First-principles data

W substituting for Sc at the Σ3 (112)[1-10] symmetric tilt grain boundary in L12 Al3Sc, most stable site, one solute atom per 1.64 nm² / DFT (r2SCAN) / d_min(W-Al) at the W solute: 2.67 angstrom / Bader charge of solute W: -3.55 e / site volume of the W solute from Voronoi tessellation: 15.5 Å³